First-principles data

Ti3AlC (Pm-3m) by PET-OMAD-S (machine-learned potential) -> heat of formation -0.64 eV atom⁻¹
IrPtCo2Si4 (Pm), 1 + 1 superlattice by MACE-MPA-0 (machine-learned potential) -> heat of formation -0.62 eV atom⁻¹
AlBNAs (P-6m2) by PET-OMat-S+D3(BJ) (machine-learned potential) -> heat of formation -0.17 eV atom⁻¹
ordered Cs0.5K0.5SnI3 (P4/mmm), 1 + 1 superlattice by BLYP -> heat of formation -0.96 eV atom⁻¹
cubic AgTaO3 by PBE -> heat of formation -1.96 eV atom⁻¹
ordered CsSnI0.5Br0.5Cl2 (P4/mmm), 2 + 2 superlattice by PET-MAD-S 1.6 (machine-learned potential) -> heat of formation -1.54 eV atom⁻¹
MoVS2Se2 (P3m1) by rev-vdW-DF2 -> heat of formation -0.87 eV atom⁻¹
InAlGaN2Sb (Cm), 1 + 1 superlattice by PW91 (remark: doubtful: it includes the strain energy of another functional's geometry) -> heat of formation -0.27 eV atom⁻¹